Calculated properties

## ordered Sn0.75Ge0.25Te [Pm-3m]
DFT-PBEsol results
remark: doubtful: the cell and its end members may not have kept one structure
ΔH_mix relative to SnTe (Fm-3m) and GeTe (Fm-3m): 19.99 meV/atom